First-principles data

We ran rev-vdW-DF2 on a 5-layer stack of WSe2 in AbA BcB CaC BcB CbC stacking (sites lettered from the bottom, anions in capitals) (remark: not checked against measurements) and found that its mean electrostatic potential at the atomic positions in layer 2 referenced to that in layer 1 (bottom layer counted first) is -42.6 mV, its mean electrostatic potential at the atomic positions in layer 3 referenced to that in layer 2 (bottom layer counted first) is -51.4 mV, its mean electrostatic potential at the atomic positions in layer 4 referenced to that in layer 3 (bottom layer counted first) is 50.4 mV and its mean electrostatic potential at the atomic positions in layer 5 referenced to that in layer 4 (bottom layer counted first) is -9.2 mV.

When RuO(hfac) adsorbed on Ru(0001) (hfac: hexafluoroacetylacetonate) is calculated with RPBE//rev-vdW-DF2 (remark: the same calculation in rev-vdW-DF2 missed its lab check), the formation energy referenced to solid Ru and gas-phase H2O, CH4, HF and H2 is 12.79 eV.

When the gas-phase dissociative ionization e⁻ + AlH2(NHtBu) → AlH2 + NHtBu⁺ (rearranged) + 2 e⁻ is calculated with r2SCAN-D4//ωB97X-D3(BJ) (remark: not checked against measurements), the thermochemical onset at 0 K is 9.13 eV.

We ran HSE06 on r2SCAN geometries on an O atom (bonded to 1 In, 1 Ga and 2 Zn; to 1 In, 2 Ga and 1 Zn without the defect; 3.96 Å from the defect) at interstitial H (charge -1; as a hydroxyl; nearest metals Zn at 2.4 Å, Zn at 2.5 Å, In at 2.7 Å, Zn at 2.8 Å and Zn at 3.3 Å) in amorphous indium gallium zinc oxide with an atomic ratio of In:Ga:Zn = 1:1:2 (remark: such values missed their lab check; a learned potential made the glass; metals trap two of the electrons, and in HSE06 such forms are almost never as stable as charge +1; includes a lasting rearrangement of the glass) and found that its ¹⁷O QCC (C_Q) is -2.61 MHz.

We ran scalar-relativistic r2SCAN on an isolated Sr⁰–Ba⁰ atom pair (lowest electronic state found, spin-unrestricted) (remark: spin-contaminated, so the true ground state's may differ) and found that its net unpaired electron count at an internuclear distance of 0.6 Å is 0.00, its net unpaired electron count at an internuclear distance of 1.5 Å is 0.00, its net unpaired electron count at an internuclear distance of 1.6 Å is 0.00, its net unpaired electron count at an internuclear distance of 2.6 Å is 2, its net unpaired electron count at an internuclear distance of 2.8 Å is 2 and its net unpaired electron count at an internuclear distance of 3 Å is 2.

When a Zn atom (bonded to 4 O; 2.62 Å from the defect) at interstitial H (charge -1; as H on metal; nearest metals Ga at 1.5 Å, Zn at 2.6 Å, Ga at 3.0 Å, Ga at 3.0 Å and Ga at 3.1 Å) in amorphous indium gallium zinc oxide with an atomic ratio of In:Ga:Zn = 1:3:2 is calculated with r²SCAN (remark: such values missed their lab check; a learned potential made the glass; usually not the lowest form at this charge), the ⁶⁷Zn C_Q is 15.4 MHz and the electric-field-gradient (EFG) asymmetry η is 0.84.

We ran HSE06-D3(BJ)//r2SCAN+rVV10 on the reaction MoCl5 → MoCl4* + Cl* at a full inhibitor layer of acetylacetone (enol) (bound by Hacac + OH* → C5H7O2* + H2O; 3.1 per nm²) on amorphous Ta2O5 with 4.7 OH per nm² (1.27 nm² cell) (remark: not checked against measurements; a product has no bond to the surface, and might desorb; a surface atom is drawn up, over an unknown barrier; one patch of a glass that a learned potential made; other bonds change too; the slab has a lower form) and found that its reaction energy with the products still adsorbed, referenced to the separated reactants is -2.77 eV.

When bond scission in a free Si(CF3) molecule yielding Si and CF3 is calculated with r2SCAN-D4//ωB97X-D3(BJ) (remark: not checked against measurements), the bond cleavage energy at 0 K is 2.66 eV.

We ran r2SCAN+rVV10 on initially unpassivated, dimerized silicon (100) in the buckled p(2×2) structure, after taking up 0.8 HBr per nm² by adsorption (1.18 nm² cell) (remark: this method missed its lab check on level shifts) and found that its valence band edge of the slab, referenced to the vacuum level is -5.43 eV and its E_LUMO − E_vac of the slab is -4.87 eV.

We ran optB88-vdW//r2SCAN+rVV10 on the reaction [C6H5N]H* + MoF6 → [C6H5N]MoF5* + HF at a full inhibitor layer of aniline (bound by aniline → C6H6N* + ½ H2; 4.5 per nm²) on pristine (100) surface of TiN (1.78 nm² cell) (remark: not checked against measurements; from a constrained structure, not a true saddle; the top may be a constrained point on the way into the layer) and found that its energy of the transition state with respect to the separated reactants is 0.59 eV.

When gaseous RuF3(NH2) (name: amidotrifluororuthenium) is calculated with ωB97M-V//ωB97X-D3(BJ) (remark: not checked against measurements), the first VDE of the corresponding monoanion is 3.75 eV.

When the gas-phase reaction SiHCl3 + H2O → SiCl3(OH) + H2 is calculated with CCSD(T)//PBE0-D3(BJ) (remark: not checked against measurements; the barrier from the reactants' complex may be much higher), the apparent enthalpy barrier of the single step at 298 K, relative to infinitely separated reactants is 150.3 kJ/mol.

We ran LDA on r2SCAN+rVV10 geometries on a free-standing (100) film of 6 cation layers cut from monoclinic (P21/c) HfO2 (with 1 × (O replaced by 2 F) on each face per 27 Å² cell) (remark: not checked against measurements) and found that its specific surface energy (mean of both faces, relative to the crystal and free HF and H2O at 0 K) is 0.54 J/m², its E_form referenced to monoclinic P21/c bulk and free molecular HF and H2O at 0 K is 152.7 meV per cation, its surface reaction energy for HF on the bare film, per O swapped for 2 F with H2O eliminated (negative if downhill) is -2.539 eV and its magnitude of the vacuum potential step across the slab is 0.00 eV.

When La migration by the vacancy mechanism in bixbyite In2O3 (space group Ia-3) (path: the lowest for long-range travel, on In's site, paired with a vacancy of In, charge -3) is calculated with r²SCAN (remark: a rival form or path lies close; not checked against measurements), the lowest principal value of the elastic dipole difference, saddle point minus orientation-averaged ground state (positive = expansive) is -3.5 eV, the intermediate principal component of the activation elastic dipole, saddle point minus orientation-averaged ground state (positive if it expands the crystal) is 3.9 eV and the highest principal value of the activation elastic dipole tensor (saddle point minus orientation-averaged ground state, positive for expansion) is 10.1 eV.

We ran optB88-vdW//rev-vdW-DF2 on adsorbed H2 on Mo(321) (remark: the same calculation in rev-vdW-DF2 missed its lab check) and found that its adsorption energy (negative values indicate binding) is -0.41 eV.

When the reaction MoOBr3* → MoOBr2* + Br* on Si-terminated Mo3Si(110) is calculated with rev-vdW-DF2 (remark: this method missed its lab check; no saddle, as the path falls straight to the products), the top of the proposed energy profile, referenced to the adsorbed reactant is 0.02 eV.

We ran HSE06 on r2SCAN geometries on a Zn atom (bonded to 4 O; 4.00 Å from the defect) at an O vacancy (charge +2; the missing O was bonded to 2 In and 1 Zn; nearest metals In at 2.2 Å, In at 2.4 Å, Zn at 2.6 Å, Zn at 3.7 Å and Zn at 3.7 Å) in low-density amorphous InGaZnO4 (5.53 g/cm³) (remark: such values missed their lab check; a learned potential made the glass) and found that its ⁶⁷Zn C_Q is 28.3 MHz.

When Mo(NtBu)2(NMe2)2 adsorbed on α-cristobalite SiO2(101) with 2.4 OSiMe3 and 2.4 OH per nm² (coverage 0.61 per nm², intact) is calculated with r2SCAN+rVV10 (remark: one of several forms of this termination), the distortion energy of the surface on adsorption is 0.17 eV, the ΔE_def of the adsorbate is 0.07 eV, the interaction energy of the deformed adsorbate and surface is -1.06 eV and the nonlocal dispersion contribution to the adsorption energy is -0.79 eV.

We ran PBE0-D3(BJ)//ωB97X-D3(BJ) on gaseous IrCp(C4H6) (name: (butadiene)(cyclopentadienyl)iridium) (remark: not checked against measurements; the ion is at best metastable) and found that its adiabatic electron affinity (rearranged anion) is -0.73 eV and its vertical detachment energy of the rearranged negative ion is 1.34 eV.

We ran scalar-relativistic r2SCAN on an isolated Cl⁰–V⁰ atom pair (lowest electronic state found, spin-unrestricted) and found that its ⟨S²⟩ value at R = 0.2 Å is 2.02, its ⟨S²⟩ value at R = 0.25 Å is 0.00, its ⟨S²⟩ value at R = 0.3 Å is 0.00, its ⟨S²⟩ value at R = 0.35 Å is 0.00, its ⟨S²⟩ value at R = 0.4 Å is 2.00 and its ⟨S²⟩ value at R = 0.45 Å is 2.01.

When *CH3C → *CH2C + *H on the Al/Co-terminated CoAl(110) facet is calculated with harmonic transition-state theory on optB88-vdW//rev-vdW-DF2 (remark: the same calculation in rev-vdW-DF2 missed its lab check on barriers), the 200 °C forward rate constant, log10(k/s⁻¹) is 5.3, the 300 °C forward rate constant, log10(k/s⁻¹) is 6.5, the 400 °C forward rate constant, log10(k/s⁻¹) is 7.3 and the base-10 logarithm of the per-site reverse rate constant in s⁻¹ at 300 °C and unit coverages is 4.9.

We ran PBEsol + spin-orbit coupling + Landauer transport on a 52.2°-misoriented bicrystal of CsCl-type IrAl with Ir replaced by Al at the asymmetric Σ75 (3 -4 0)/(2 -11 10) interface (lowest arrangement found, 5.95 antisite atoms per nm²) (remark: the same calculation in r2SCAN missed its lab check on pure metals' clean boundaries; a lower structure may exist; may not be converged) and found that its Sharvin-corrected specific resistance is 13.3 fΩ m², its average electron reflection coefficient, incident from the (3 -4 0) grain is 80.2 %, its average electron reflection coefficient, incident from the (2 -11 10) grain is 80.4 % and its G/A (Landauer) is 0.06034 ×10¹⁵ S/m².

We ran ωB97M-V//r2SCAN+rVV10 on the reaction N-H* + Hf(MeCp)2Me(OMe) → N-Hf(MeCp)2(OMe)* + CH4 (Hf(MeCp)2Me(OMe) = methoxo(methyl)bis(methylcyclopentadienyl)hafnium) at a full inhibitor layer of butanal (bound by butanal → C4H8O*; 0.9 per nm²) on amorphous Si3N4 with 4.3 NH2 and 4.3 NH per nm² (1.16 nm² cell) (remark: not checked against measurements; its edge-sharing tetrahedra may be unusually reactive; one patch of a glass that a learned potential made; the slab has a lower form) and found that its energy of the transition state with respect to the separated reactants is -0.08 eV, its activation energy from the adsorbed state is 1.17 eV, its shift of the transition-state energy by the inhibitor, inhibited less uninhibited surface, each at its best site is -0.05 eV, its reaction energy with the products still adsorbed, referenced to the separated reactants is -2.11 eV and its reaction energy between isolated reactants and isolated products is -1.93 eV.

When monoclinic HfO2, space group P21/c, doped with lanthanum (6.25% of cation sites) and containing 1.56% compensating oxygen vacancies (clamped to the polar phase's (111) plane at -3% biaxial strain, in its own lowest orientation, one quasi-random Hf30La2O63 cell) is calculated with r2SCAN+rVV10, the density is 10.127 g/cm3 and the effective polar-mode frequency is 330 cm-1.

We ran transition-state theory on r2SCAN+rVV10 on the reaction Ru(EtCp)2 → Ru(EtCp)* + EtCp* (Ru(EtCp)2 = bis(ethylcyclopentadienyl)ruthenium) at a full inhibitor layer of 1-octanethiol (bound by OctSH → C8H17S* + ½ H2; 6.1 per nm²), less one molecule per cell, on bare copper(111) (1.48 nm² cell, gas at 10 Pa) (remark: not checked against measurements; from a constrained structure, not a true saddle; the inhibitors move aside, over an unknown barrier; with estimated vibrations) and found that its log10 of the frequency factor for reaction of the adsorbed molecule in s⁻¹ at 250 °C is 13.9 and its common logarithm of the forward reaction rate coefficient (per second, from the adsorbed state) at 250 °C is -45.1.

When the Σ55 (9-52)[11-2] symmetric tilt grain boundary in bcc Ta is calculated with RPBE (remark: not checked against measurements; may depend on the cell's size), the work of separation is 3.68 J/m².

We ran r2SCAN on r2SCAN+rVV10 geometries on w-Al0.583Ga0.417N with a 180° domain wall on (21-30) (an IDB* with a kink every 2½ cells, whose step moves those kinks, one random arrangement of 216 sites) (remark: not checked against measurements) and found that its domain wall formation energy (DWE) is 326 mJ/m².

When gaseous EtC≡CEt (name: 3-hexyne) is calculated with binary-encounter-Bethe (BEB) theory on Hartree-Fock orbitals with an ωB97M-V threshold (remark: not checked against measurements), the electron-impact ionization rate constant (Maxwellian EEDF, Te = 2 eV) is 4.4e-16 m³/s, the electron-impact ionization rate constant (Maxwellian EEDF, Te = 3 eV) is 3.2e-15 m³/s, the electron-impact ionization rate constant (Maxwellian EEDF, Te = 5 eV) is 2e-14 m³/s and the electron-impact ionization rate constant (Maxwellian EEDF, Te = 10 eV) is 1e-13 m³/s.

We ran HSE on a regular O atom near the interface of amorphous Al2O3 on β-Ga2O3(-201) (1.0 Å into the amorphous Al2O3 from interface 2, total charge +1, reaction: O-H → H on another O, sought towards the channel's middle) (remark: one path at one site in one model; not checked against measurements) and found that its activation barrier in the forward direction is 0.81 eV, its energy of the transition state relative to the final state is 0.51 eV and its reaction energy, ΔE is 0.30 eV.

We ran HSE06 on r2SCAN geometries on an O atom (bonded to 2 In and 1 Zn; 2.40 Å from the defect) at an O vacancy (charge +2; the missing O was bonded to 2 In, 1 Ga and 1 Zn; nearest metals Zn at 1.9 Å, Ga at 2.0 Å, In at 2.4 Å, In at 2.6 Å and Ga at 3.3 Å) in amorphous In-Ga-Zn oxide (In:Ga:Zn = 2:1:2) (remark: such values missed their lab check; a learned potential made the glass) and found that its ¹⁷O QCC (C_Q) is -5.55 MHz.

When the gas-phase reaction ZnCl2(AsH3) → ZnCl2 + AsH3 is calculated with a collision-limit estimate on ωB97M(2)//PBE0-D3(BJ) (remark: not checked against measurements), the log₁₀ of the upper-bound high-pressure-limit rate coefficient in s⁻¹ at 200 °C is 11.7, the log₁₀ of the upper-bound high-pressure-limit rate coefficient in s⁻¹ at 300 °C is 12.3 and the log₁₀ of the upper-bound high-pressure-limit rate coefficient in s⁻¹ at 400 °C is 12.7.

We ran CCSD(T)//ωB97X-D3(BJ) on CoCl(g) + e⁻ → Co⁻(g) + Cl(g) (remark: not checked against measurements; spin-contaminated) and found that its thermochemical onset at 0 K is 2.88 eV.